Simulation summary

At the r²SCAN+rVV10 level, tetragonal (P42/nmc) HfO2 with La on 3.12% of the cation sites and F on 1.56% of the anion sites (stress-free, one quasi-random Hf31LaO63F cell) (remark: not checked against measurements) shows a smallest of the three pseudocubic lattice parameters of 5.080 Å, a second-longest pseudocubic lattice parameter of 5.081 Å and a longest pseudocubic lattice parameter of 5.191 Å.
At the rev-vdW-DF2 level, c-[C(CCHO)CCHCHCH]* + O* → c-[C(CCO)CCHCHCH]* + OH* on Rh(211) (remark: not checked against measurements) shows a surface reaction energy ΔE, each adsorbate in its own cell of -0.16 eV.
At the r²SCAN+rVV10 level, the tetragonal (P42/nmc) phase of HfO₂ doped with Cd on 6.25% of cation sites, with 3.12% of the O sites vacant for charge compensation (fully relaxed, single Hf₃₀Cd₂O₆₂ SQS) (remark: this method missed its lab check; the tetragonal cell is distorted, and is tetragonal only on average) shows an ε_r^S (static, mean) of 26.4, a lowest principal static dielectric constant at constant strain of 23.3, a second-largest principal static permittivity at constant strain of 26.7 and a largest principal static dielectric constant at fixed strain of 29.1.
According to rev-vdW-DF2//r²SCAN+rVV10, the reaction H2S(g) → SH* + H* (dissociative adsorption) at two atoms of one trimer (bare As and bare As) on clean (2×2)-reconstructed InAs(111)B surface (in-plane supercell area 1.92 nm²) (remark: r2SCAN+rVV10 missed its lab check on barriers) has an energy barrier measured from the adsorbed state of 1.46 eV, a transition state energy with respect to the isolated reactants of 1.25 eV and an E_a,overall (largest energy increase from any state to a later one) of 1.46 eV.
According to ωB97X-D3(BJ), the gas-phase reaction MoCp2 + Si(NH2)4 → MoH(NHSi(NH2)3)Cp2 (second reactant: a molecular model of an amino group; surface modeled: silicon nitride) has an activation entropy at 298 K and 1 bar relative to the separated reactants on the singlet surface of -193.4 J/(mol K) and a ZPE(TS) − ΣZPE(isolated reactants) for the singlet path of -0.7 kJ/mol.
At the r²SCAN with HSE06 band edges level, Bi on La's site in cubic La2O3 (Ia-3) (on the 8a site with 6 O neighbours at a mean 2.45 Å) (remark: spin-orbit coupling matters here, and is left out; r2SCAN misplaces the host's 4f levels; the host's gap may be too narrow) shows a (+2/0) level relative to the valence band maximum of 1.57 eV, a (+2/0) level's depth below the conduction band minimum of 3.35 eV, a (0/-2) level relative to the valence band maximum of 3.90 eV and a (0/-2) level's depth below the conduction band minimum of 1.02 eV.
According to r²SCAN, wz-AlN with a cation-site In concentration of 8.33% (σ = 0, monodomain, single SQS configuration, Al₄₄In₄N₄₈) (remark: not checked against measurements) has a piezoelectric tensor element e33 of 1.39 C/m2, a piezoelectric tensor element e31 of -0.57 C/m2, a piezoelectric tensor element e15 of -0.32 C/m2 and an e31,f of -0.97 C/m2.
At the HSE06 ΔSCF on r²SCAN+rVV10 geometries level, a C atom (in CH3O3S; bonded to 3 H and S) of reacted MeSO3H (split into CH3O3S (on Hf) and H (on O)) on HfO₂(1̄11) (monoclinic, hydroxylated, 2.3 terminal OH nm⁻² + 2.3 bridging OH nm⁻²) (surface concentration Γ = 0.76 nm⁻²) (remark: not checked against measurements; other products may be lower) shows a C 1s core-level shift relative to C bonded to 3 H and S in gas-phase MeSO3H of -1.45 eV.
At the HSE06+rVV10 on r²SCAN+rVV10 geometries level, one Nb atom on free-standing monolayer 1H-MoS2 with two neighbouring empty S columns (remark: the same calculation in r2SCAN+rVV10 missed its lab check) shows an energy at the penetration transition state, referenced to the free atom of -4.56 eV and an energy relative to an adatom on the pristine sheet at the transition state for passing through of -1.88 eV.
According to harmonic transition-state theory on r²SCAN+rVV10//rev-vdW-DF2, Mo((CH₃)₃CN)(NH₂)* → Mo(NH₂)* + (CH₃)₃CN* on the Mo/N-terminated β-Mo₂N(001) surface (remark: the same calculation in rev-vdW-DF2 missed its lab check on barriers; the program warned about an electronic state) has a log10 of the forward rate constant in s⁻¹ at 200 °C of -4.8, a log10 of the forward rate constant in s⁻¹ at 300 °C of -1.8 and a log10 of the forward rate constant in s⁻¹ at 400 °C of 0.4.
According to r²SCAN, atomic Si adsorbed on the Ca/Si-terminated (001) facet of CaSi (structure type CrB) (ideal bulk termination) (remark: not checked against measurements; uses lower magnetic states in which it wasn't relaxed; this ideal face wouldn't be stable in equilibrium) has an attempt frequency ν_0 (Vineyard) along [100] of 3.7 THz and a magnitude of the imaginary frequency at the saddle point, along [100] of 1.1 THz.
According to PBE0-D3(BJ)//ωB97X-D3(BJ), the gas-phase ion-pair formation e⁻ + InCl2(OEt) → InCl2⁻ + OEt⁺ (rearranged) + e⁻ (remark: not checked against measurements) has a thermochemical threshold E_th(0 K) of 5.86 eV.
At the r²SCAN+rVV10 level, Gd-substituted Ga₀.₇₅Sc₀.₂₅N in the zinc blende structure, with a Gd cation site fraction of 12.5% (fully relaxed, single Ga₃₀Sc₁₂Gd₆N₄₈ SQS) shows an average effective coordination number of Ga of 4.0, an average bond length l_av of Ga of 1.971 Å, an average effective coordination number of Sc of 4.0, an average bond length l_av of Sc of 2.080 Å, an average effective coordination number of Gd of 4.0 and an average bond length l_av of Gd of 2.245 Å.
At the a collision-limit estimate on ωB97M-V//PBE0-D3(BJ) level, the gas-phase reaction Al(tfac)3 → Al(tfac)2 + tfac (tfac: trifluoroacetylacetonato) (remark: not checked against measurements; the program warned about an electronic state) shows a log10 k_∞ (s⁻¹), upper bound, 200 °C of -30.0, a log10 k_∞ (s⁻¹), upper bound, 300 °C of -20.9 and a log10 k_∞ (s⁻¹), upper bound, 400 °C of -14.6.
According to RPBE, a single Ag adatom on Ta(110) (remark: the same calculation in r2SCAN+rVV10 missed its lab check on barriers) has an E_d (hopping, easiest direction) of 0.235 eV.
According to r²SCAN+rVV10, HfCp(NMe2)3 adsorbed on bare rutile TiO2(110) (molecularly adsorbed at 0.87 per nm²) (remark: at best metastable, as a reacted form is lower in r2SCAN+rVV10) has a net atoms-in-molecules (Bader) charge on the adsorbate of 0.22 e and a vacuum level shift ΔE_vac due to adsorption of -1.55 eV.
At the rev-vdW-DF2 level, the Mg_Rh defect 0.2 Å beneath the Al/Rh-terminated (110) surface of RhAl (magnesium relaxes away from the ideal site) (remark: this method missed its lab check on pure metals) shows an E_f(Mg_Rh) with respect to solid Mg and Rh of 0.84 eV and an E_seg (vs. equivalent site 4.3 Å deep, negative when this site is preferred) of -1.87 eV.
At the CCSD(T)//ωB97X-D3(BJ) level, the gas-phase dissociative ionization e⁻ + BiMe3 → BiMe2 + CH3⁺ + 2 e⁻ (remark: not checked against measurements) shows a thermochemical threshold E_th(0 K) of 11.95 eV.
At the r²SCAN+rVV10 level, a free-standing (011) film of 8 cation layers cut from polar orthorhombic (Pca21) Hf0.5Zr0.5O2 (polar axis c, Hf and Zr in alternate planes, with 1 × (3 O replaced by 2 N) on each face per 37 Å² cell) (remark: not checked against measurements) shows an eff. coordination no., cation layer 1 from the positive-polarization side of 4.7, an eff. coordination no., cation layer 2 from the positive-polarization side of 6.2, an eff. coordination no., cation layer 3 from the positive-polarization side of 6.8, an eff. coordination no., cation layer 4 from the positive-polarization side of 6.8, an eff. coordination no., cation layer 5 from the positive-polarization side of 6.4 and an eff. coordination no., cation layer 6 from the positive-polarization side of 6.6.
According to r²SCAN+rVV10, a lone copper (Cu) atom on free-standing monolayer h-BN with a six-atom vacancy cluster forming one ring (remark: this method missed its lab check) has an E_ads at the most favorable site, referenced to the isolated atom, positive for binding of 4.14 eV, a relative energy of the deepest site (zero: Cu atom in its bulk) of 0.00 eV and a most favorable site energy, adatom on the perfect sheet as reference of -3.56 eV.
According to HSE06, the Ga_Ba defect in tetragonal TiBaO₃ (remark: the perfect host is probably unstable at 0 K; the host's gap is unsure; this method missed its lab check) has a (+1/-1) level relative to the valence band maximum of 2.90 eV and a (+1/-1) level's depth below the conduction band minimum of 0.47 eV.
At the optB88-vdW//r²SCAN+rVV10 level, the reaction MoO2(acac)2 → C10H13MoO6* + H* (by C-H scission; MoO2(acac)2 = bis(acetylacetonato)dioxomolybdenum) at a full inhibitor layer of bis(dimethylamino)dimethylsilane (bound by SiMe2(NMe2)2 → SiC6H17N2* + ½ H2; 2.0 per nm²) on Mo(110) (clean surface) (in-plane cell area 1.54 nm²) (remark: not checked against measurements; the inhibitors move aside, over an unknown barrier) shows a TS energy relative to separated reactants of -0.33 eV and a change in transition-state energy due to the inhibitor (inhibited − uninhibited, most favorable site on each) of 5.41 eV.
At the LC-ωPBE-D3(BJ)/SMD//B3LYP-D4 with no outer waters level, the aqueous equilibrium [Cr(HO2)(H2O)5]²⁺ + HO2⁻ ⇌ [Cr(HO2)2(H2O)4]⁺ + H2O (ligand, in any protonation state: peroxide) (remark: the same calculation in ωB97M-V/SMD missed its lab check; the method's mean absolute error on like measurements is 8.8 log units) shows a log₁₀ K_bind (25 °C) of 18.3.
At the DLPNO-CCSD(T)/CBS//B3LYP-D4 plus ωB97M-V/SMD solvation level, the splitting of the Si–O linkage of Si(NH₂)₃-OSiH₃ (a molecular model of silicon oxynitride) by the F⁻ anion in aqueous media (microsolvated by 3 extra waters, 1 mol/L etchant, associative route) (remark: this method missed its lab check) shows a largest free energy barrier at 25 °C measured from the reactants or any preceding minimum of 73.6 kJ/mol and a log10 of the Eyring rate constant per bond (s⁻¹) at 25 °C and 1 M etchant of -0.1.
At the rev-vdW-DF2 level, substitutional Al at a lattice site 4.0 Å below the ferromagnetic Ni(111) surface shows an Al height above the topmost atoms of the clean surface of -3.99 Å, an off-centre displacement of the aluminum atom of 0.02 Å, a shortest Al–Ni distance of 2.47 Å, a Bader charge of the aluminum atom of 1.94 e, a change in the slab's magnetic moment of -2.4 μB and a maximal displacement magnitude among host atoms of 0.05 Å.
According to r²SCAN-D4/SMD//B3LYP-D4 with 12 explicit outer waters, the ionization of [Ga(OH)(H₂O)₅]²⁺ in water to H⁺ and the conjugate base [Ga(OH)₂(H₂O)₄]⁺ (remark: the same calculation in ωB97M-V/SMD missed its lab check; the method's mean absolute error on like measurements is 2.6 log units; a structure keeps a stray imaginary mode) has a −log₁₀ K_a (T = 25 °C) of 2.6.
At the HISS level, interstitial oxygen in amorphous indium zinc oxide (In:Zn = 1:5) (at a site where it rests at charge 0 as a peroxide ion, with O bonded to Zn at 1.96 Å, Zn at 2.01 Å, Zn at 2.17 Å, and O bonded to Zn at 2.05 Å, In at 2.20 Å) (remark: a learned potential made the glass; not checked against measurements, and a related check on crystals missed; one site in one model) shows a (0/-2) level's depth below the conduction band minimum of 0.95 eV and a (0/-2) level relative to the valence band maximum of 1.90 eV.
At the LAK on r²SCAN geometries level, an O atom (bonded to 3 In and 1 Zn at 2.05 to 2.26 Å) in amorphous oxide with a metal composition of In:Ga:Zn = 4:2:3 (pristine structure from quench run 1) (remark: such values missed their lab check; a learned potential made the glass) shows a ¹⁷O NMR quadrupolar coupling parameter C_Q of -2.23 MHz.
According to CCSD(T)//ωB97X-D3(BJ), the gas-phase dissociative electron attachment e⁻ + HfCl(OH)2 → HfCl(OH) + OH⁻ (remark: not checked against measurements; the spin-orbit correction may lower a closed shell slightly too much) has a thermochemical threshold E_th(0 K) of 3.68 eV.
According to collision-limit rate theory on r²SCAN-D4//ωB97X-D3(BJ), the gas-phase ligand exchange AlH(CH3)2 + Zn(C2H5)2 → Al(C2H5)(CH3)2 + ZnH(C2H5) (remark: not checked against measurements; no saddle was found, and the real rate may be far lower) has an upper limit to log₁₀ k at 100 °C (high-pressure limit, k in cm³ molecule⁻¹ s⁻¹) of -9.5, an upper limit to log₁₀ k at 200 °C (high-pressure limit, k in cm³ molecule⁻¹ s⁻¹) of -9.4, an upper limit to log₁₀ k at 300 °C (high-pressure limit, k in cm³ molecule⁻¹ s⁻¹) of -9.4 and an upper limit to log₁₀ k at 400 °C (high-pressure limit, k in cm³ molecule⁻¹ s⁻¹) of -9.3.
At the r²SCAN+rVV10 level, H₂O on the bare niobium (110) surface (molecularly adsorbed at 0.81 per nm²) (remark: at best metastable, as a reacted form is lower in r2SCAN+rVV10) shows a shortest adsorbate–surface O–Nb distance of 2.44 Å and a maximum adsorption-induced O–H bond length change of 0.011 Å.
At the r²SCAN level, the W_Ge defect in alpha-quartz GeO₂ shows a W–O nearest-neighbour bond length for charge +2 of 1.79 Å, a displacement of W from the lattice site in charge state +2 of 0.01 Å, a W–O nearest-neighbour bond length for charge +1 of 1.83 Å, a displacement of W from the lattice site in charge state +1 of 0.04 Å, a W–O nearest-neighbour bond length for charge 0 of 1.92 Å and a displacement of W from the lattice site in charge state 0 of 0.06 Å.